Calculated properties

## tetragonal Mo6AlNb (P4/mmm, no. 123), +4.5% (001) biaxial strain, out-of-plane dimension fixed
GGA-PBEsol results
computed band gap: 0.0 eV

## tetragonal CuTl2Cl2Br2 (I4/mmm, no. 139)
GGA-PBEsol results
computed band gap: 0.0 eV

## BaVO3 (Cmmm)
HSE results
computed band gap: 0.0 eV

## tetragonal IrFe3 (P4/mmm, no. 123)
PET-OMat-S (machine-learned potential) results
remark: without LO-TO splitting
highest phonon wavenumber at q = 0 (without LO–TO splitting): 276 cm-1

## monoclinic AlGaInSb3 (Cm, no. 8), -3% [001] uniaxial strain
evGW0@r²SCAN results
remark: doubtful: the k-mesh, or the interpolation on it, may be too coarse
computed minimum direct band gap: 1.155 eV

## orthorhombic Mg2BeSeTe2 (Imm2, no. 44), +1.2% biaxial strain parallel to (010)
PET-OMat-S (machine-learned potential) results
elastic strain energy: 1.935 meV/atom
mean in-plane normal stress in the tension-positive convention: 0.901 GPa

## Cs2ReF6 (P-3m1)
r²SCAN results
density: 5.540 g/cm³
⟨dNN⟩: 2.228 angstrom
a-axis lattice constant: 6.297 angstrom
lattice constant c: 4.940 angstrom
average nearest-neighbor distance at the 6-coordinate Re site: 1.976 angstrom
experimental value: a = 6.32, c = 4.99 Å (trigonal)

## FeCo8 (I4/mmm), +2% uniaxial strain along [100]
EAM (force field) results
elastic strain energy: 1.689 meV/atom
uniaxial stress (+ tensile, − compressive): 2.360 GPa

## monoclinic NiPt3Ge4 (Pm, no. 6)
HSE results
volume per atom: 16 Å3/atom

## rhombohedral In4CdP4S (R3m, no. 160)
r²SCAN results
directional harmonic mean hole mass ⟨1/mh*⟩⁻¹: 0.209 m_0

## LaPtAuCd2 (P4/nmm)
GGA-PBEsol results
volume per atom: 22 Å3/atom

## Ni13CoIr2 (P4/mmm)
vdW-DF2 results
electronic DOS in a window of about ±0.4 eV centered on the Fermi energy: 1.661 states/eV per atom
spin polarization near EF: -33.98 %
largest local magnetic moment (spin contribution): 1.649 μ_B

## trigonal Zr3S2Se2Te2 (P-3m1, no. 164), P-3m1 atomic arrangement with 17% mixed pairs
HSE06+D3(BJ) results
computed band gap: 0.0 eV

## hexagonal IrZr6Sb2 (P-62m, no. 189), -1.2% biaxial strain parallel to (0001)
MACE-MPA-0 (machine-learned potential) results
volume per atom: 21 Å3/atom

## rutile NiF2 (P42/mnm)
PBEsol+DMFT results
largest lasting magnetic moment of any d shell in the paramagnetic regime: 1.933 μ_B
max. d-shell μ_inst: 1.950 μ_B

## monoclinic Ga5In3As7Sb (Pm, no. 6), cell parameters taken from In3Ga5P7Sb
r²SCAN results
remark: doubtful
k at 589 nm: 0.437